DFT results

| compound | space group | system | method | result |
|---|---|---|---|---|
| YScGe2O7 | C2, #5 | under biaxial strain of -0.8% in the (001) plane | hybrid DFT (HSE06) | computed Eg 6.07 eV |
| LaAuAs | P3m1 | - | DFT (PBEsol) | V/N 23.1 A^3/atom |